Calculated properties

When Al2BGa2P5 in Cm, no. 8 is calculated with MN15-L, the onset of strong absorption (10 per μm) is 3.797 eV, the reflectance at 589 nm is 26.30 %, the refractive index at 589 nm is 3.106, the extinction coefficient at 589 nm is 0.017, the refractive index at 193 nm is 1.926 and the extinction coefficient at 193 nm is 3.115.

We ran mBEEF on montroydite (HgO) in Pnma, no. 62 and found that its onset of strong absorption (10 per μm) is 2.812 eV, its reflectance at 589 nm is 21.37 %, its refractive index at 589 nm is 2.696, its extinction coefficient at 589 nm is 0.233, its refractive index at 193 nm is 1.817 and its extinction coefficient at 193 nm is 1.154. Experimentally, it has a refractive index of 2.37 (yellow).

We ran HSE06 on CdMgPb2Se6Sn2 in C2, no. 5 and found that its onset of strong absorption (10 per μm) is 1.792 eV, its reflectance at 589 nm is 42.08 %, its refractive index at 589 nm is 4.426, its extinction coefficient at 589 nm is 1.061, its refractive index at 193 nm is 1.348 and its extinction coefficient at 193 nm is 1.676.

When GeHfO4 in P4/nbm, no. 125 is calculated with HLE16, the onset of strong absorption (10 per μm) is 4.397 eV, the reflectance at 589 nm is 13.04 %, the refractive index at 589 nm is 2.130, the extinction coefficient at 589 nm is 0.000, the refractive index at 193 nm is 2.493 and the extinction coefficient at 193 nm is 0.740.

We ran mBEEF on Sr2GeAs2 in P21/c and found that its onset of strong absorption (10 per μm) is 1.467 eV, its reflectance at 589 nm is 34.67 %, its extinction coefficient at 589 nm is 1.010, its refractive index at 193 nm is 1.445 and its extinction coefficient at 193 nm is 1.947.

When Hg2SSe2Sn4Te3 in Pm, no. 6 is calculated with r2SCAN, the onset of strong absorption (10 per μm) is 1.228 eV, the reflectance at 589 nm is 50.14 %, the refractive index at 589 nm is 3.954, the extinction coefficient at 589 nm is 2.679, the refractive index at 193 nm is 1.376 and the extinction coefficient at 193 nm is 1.725.

We ran r2SCAN on O-site S (S_O) (2-fold site) in In6O12Te in R-3, no. 148 (8.33% S-doped) and found that its onset of strong absorption (10 per μm) is 3.271 eV, its reflectance at 589 nm is 15.54 %, its refractive index at 589 nm is 2.296, its extinction coefficient at 589 nm is 0.098, its refractive index at 193 nm is 2.151 and its extinction coefficient at 193 nm is 0.692.

When AgCdLiS3SeSi in P1, no. 1 is calculated with GW (G0W0 from r2SCAN), the onset of strong absorption (10 per μm) is 4.056 eV, the reflectance at 589 nm is 16.21 %, the refractive index at 589 nm is 2.348, the extinction coefficient at 589 nm is 0.000, the refractive index at 193 nm is 2.485 and the extinction coefficient at 193 nm is 1.329.

We ran PBEsol on OZn in Pm-3n, no. 223 and found that its onset of strong absorption (10 per μm) is 2.957 eV, its reflectance at 589 nm is 11.44 %, its refractive index at 589 nm is 1.961, its extinction coefficient at 589 nm is 0.301, its refractive index at 193 nm is 1.891 and its extinction coefficient at 193 nm is 0.414. Experimentally, OZn (zincite, P63mc) has a refractive index of 2.013 (at 589 nm).

When Cu2SiSeTe2 in Cmc21 is calculated with HSE06, the onset of strong absorption (10 per μm) is 1.632 eV, the reflectance at 589 nm is 31.75 %, the refractive index at 589 nm is 3.315, the extinction coefficient at 589 nm is 0.900, the refractive index at 193 nm is 2.238 and the extinction coefficient at 193 nm is 1.819.

When AgGaS3Zn in P1, no. 1 is calculated with HSEsol, the onset of strong absorption (10 per μm) is 3.708 eV, the reflectance at 589 nm is 19.67 %, the refractive index at 589 nm is 2.591, the extinction coefficient at 589 nm is 0.070, the refractive index at 193 nm is 2.611 and the extinction coefficient at 193 nm is 1.455.

We ran PBEsol on Al3As2P in I-4m2, no. 119 and found that its onset of strong absorption (10 per μm) is 2.798 eV, its reflectance at 589 nm is 31.64 %, its refractive index at 589 nm is 3.571, its extinction coefficient at 589 nm is 0.008, its refractive index at 193 nm is 1.088 and its extinction coefficient at 193 nm is 2.655.